Calculations on a rutile TiO2 supercell (8 formula units) containing 1 oxygen vacancy and 2 La substituting for Ti (0% biaxially strained (110) film, most favorable arrangement found, P1 structure, a ≤ b in the ideal rutile setting) with r²SCAN+rVV10 (remark: this method missed its lab check; the rutile cell is partly reconstructed; for one orientation of the dopants; r2SCAN+rVV10 missed a lab check of how strain shifts anatase's soft mode; undoped rutile TiO2 comes out much too soft) yield a soft-mode frequency along c of 208 cm-1 and a soft-mode share of the ionic permittivity along c of 0.12.
With PBEsol, we obtain for the anatase polymorph of TiO2 with 1 O-site vacancy and substitution of 2 Ti by Er per 8 formula units (minimum-energy configuration among those examined, symmetry P1, at zero applied stress, ideal anatase axes ordered a ≤ b) (remark: the same calculation in r2SCAN+rVV10 missed its lab check; the anatase cell is probably only metastable) a soft-mode frequency along c of 85 cm-1, a soft-mode share of the ionic permittivity along a of 0.07, a soft-mode share of the ionic permittivity along b of 0.18 and a soft-mode share of the ionic permittivity along c of 0.10.